DFT results

Task: estimate the rSCAN result for La2CaTiO6 (R-3) (remark: doubtful: it includes the strain energy of another functional's geometry).
Answer: ΔE<sub>f</sub> -3.61 eV atom⁻¹